1. cubic ordered Ga₀.₈₇₅Al₀.₁₂₅As (space group F4̄3m), titanium dopant on a gallium site, an ordered alloy, on the 24g site with 4 As neighbours at a mean 2.46 Å: hybrid DFT (HSE06) nearest-neighbour Ti–As distance, charge state +1 2.47 Å, displacement of Ti from the lattice site in charge state +1 0.07 Å, nearest-neighbour Ti–As distance, charge state -1 2.53 Å, displacement of Ti from the lattice site in charge state -1 0.01 Å